Calculated properties

With r²SCAN, we obtain for a Zn atom (bonded to 4 O at 1.91 to 2.04 Å) in amorphous InGaZnO4 (cooled at 3 K/ps) (defect-free, quenched sample 2) (remark: such values missed their lab check; a learned potential made the glass) a quadrupole coupling C_Q of ⁶⁷Zn of 18.5 MHz and a field-gradient asymmetry η of 0.36.